MACE-MPA-0 (machine-learned potential) predicts that monoclinic Ta₂MoCN₂ (Pm, No. 6) (remark: doubtful: it relaxed to a cell whose proportions differ from the given one's by over 8%) has a formation energy of -0.55 eV per atom. r2SCAN predicts that tetragonal ordered Ti₀.₅Zr₀.₅Zn (P4/mmm, No. 123) has a formation energy of -0.28 eV per atom. HSE06 gives orthorhombic ordered Ga₀.₇₅Al₀.₂₅P (Pmm2, No. 25) (remark: doubtful: it includes the strain energy of another functional's geometry) a formation energy of -0.56 eV per atom. r2SCAN gives tetragonal CdIn₂SiP₄ (I4̄2m, No. 121) a formation energy of -0.33 eV per atom. LDA predicts that Nb2S5 (C2/c) (remark: doubtful: it includes the strain energy of another functional's geometry) has a formation energy of -0.89 eV per atom. LDA gives tetragonal Li₂PbGeSe₄ (I4̄2m, No. 121) a formation energy of -0.73 eV per atom. PBEsol predicts that tetragonal Ta₅NbN₆ (I4/mmm, No. 139) has a formation energy of -0.81 eV per atom. PBEsol gives AlTaO4 (I41/a) a formation energy of -2.95 eV per atom. r2SCAN gives rhombohedral ordered PbHgS₁.₅Se₀.₅ (R3̄m, No. 166) a formation energy of -0.37 eV per atom. optB86b-vdW gives hexagonal V₄AuAlC₂ (P6̄m2, No. 187) a formation energy of -0.50 eV per atom. LDA gives Cd6HgS6Se (R3m) (remark: doubtful: it includes the strain energy of another functional's geometry) a formation energy of -0.58 eV per atom. HSE06 gives monoclinic ordered Ba₀.₂₅Sr₀.₇₅AgSb (C2/m, No. 12) a formation energy of -0.88 eV per atom. PBEsol gives monoclinic CaC₂N₂S₂ (C2/c, No. 15) a formation energy of -0.42 eV per atom. BEEF-vdW gives Hf3Rh (Fm-3m) a formation energy of -0.18 eV per atom. AM05+SOC gives tetragonal Rb₂CaMgBi₂ (P4̄m2, No. 115) a formation energy of -0.54 eV per atom. PBEsol gives tetragonal Au₄Zn₂Al (I4/mmm, No. 139) a formation energy of -0.23 eV per atom. LDA predicts that tetragonal In₇NP₆ (I4̄m2, No. 119) (remark: doubtful: it includes the strain energy of another functional's geometry) has a formation energy of -0.15 eV per atom. HSE06 gives NbAu (Pmma) a formation energy of -0.09 eV per atom. optB88-vdW predicts that LaPtIn3 (I4mm) has a formation energy of -0.57 eV per atom. HSE06 gives orthorhombic Cs₂P₂SO₅ (Imm2, No. 44) a formation energy of -1.98 eV per atom. HSE06 gives trigonal Au₂ZrP₂ (P3̄m1, No. 164) a formation energy of -0.45 eV per atom. PBEsol gives trigonal MoSiN₂ (P3m1, No. 156) a formation energy of -0.74 eV per atom. r2SCAN gives SrPd4Ag (F-43m) a formation energy of -0.35 eV per atom. PBEsol+D3 predicts that trigonal ordered K₀.₅Na₀.₅CuTe (P3̄m1, No. 164) (remark: doubtful: it includes the strain energy of another functional's geometry) has a formation energy of -0.44 eV per atom. r2SCAN+rVV10 predicts that zircon LuVO₄ has a formation energy of -3.29 eV per atom. HSE06 gives orthorhombic Ti₃MoCN₃ (Pmm2, No. 25) (remark: doubtful: it includes the strain energy of another functional's geometry) a formation energy of -1.28 eV per atom. r2SCAN predicts that orthorhombic ordered Mg₀.₂₅Zn₀.₇₅Se₀.₅Te₀.₅ (Amm2, No. 38) has a formation energy of -0.81 eV per atom. HSE06 predicts that tetragonal ZrTiAu (I4mm, No. 107) has a formation energy of -0.40 eV per atom. HSE06 gives tetragonal HfZrZnIn (I4/mmm, No. 139) a formation energy of -0.24 eV per atom. RPA@r2SCAN gives cubic CsKSe (F4̄3m, No. 216) a formation energy of -1.25 eV per atom. PET-OMat-S (machine-learned potential) gives LuLi2GaS4 (I-4) a formation energy of -1.34 eV per atom. r2SCAN gives tetragonal Cr₃MnSn₂ (P4mm, No. 99) a formation energy of 0.55 eV per atom.